crystal; symmetry; functional; cell volume per atom [Å³/atom]
barium hafnium telluride BaHfTe3; Pnma; r2SCAN+rVV10; 33.3
Y-Pd-Ga compound Y2PdGa; P2_1/m; r2SCAN; 23.1
CaLaIr4Ga4; P4/mmm; r2SCAN; 18.5
lithium osmium chloride Li3OsCl8; C222; r2SCAN; 23.0
TlFr2SbI6; Fm-3m; r2SCAN+rVV10; 48.1
Ca-Sc-Ag compound CaScAg4; Cmmm; r2SCAN; 20.0
La2IrAu3Al4; P-4m2; r2SCAN; 20.2
V3SiC; Pnma; r2SCAN; 11.4
La5Rh2Bi; I4/mcm; r2SCAN; 29.6
Pd-Zn-In compound Pd3Zn2In2; C2/m; r2SCAN; 16.5
AcON; C2/m; r2SCAN; 17.4
Li2PtIn; F-43m; r2SCAN; 15.8
barium bismuth arsenide Ba8Bi5As; I-4; r2SCAN+rVV10; 41.1
Ta-Ru compound Ta4Ru; I4/m; r2SCAN; 17.0
yttrium chromium titanium oxide Y2CrTiO6; P2_1/c; r2SCAN+U; 11.3
V3Se2S2; C2/m; r2SCAN; 18.2
magnesium uranium iodide MgUI6; C2/c; r2SCAN+rVV10; 40.6
Ni-Pt-Sn compound Ni8Pt2Sn; C2/m; r2SCAN; 12.2
Mn2Na2OSe2; I4/mmm; r2SCAN; 18.4
titanium tin sulfide TiSnS2; R-3m; r2SCAN; 21.2
Y-Ag-Al compound Y2Ag7Al3; P2/m; r2SCAN; 19.3
Cu-Ag compound Cu2Ag5; I4/mmm; r2SCAN; 15.6
GdNa3I2Br4; C2; r2SCAN+rVV10; 33.1
lanthanum magnesium iridium silicide LaMgIrSi2; I-4m2; r2SCAN; 18.7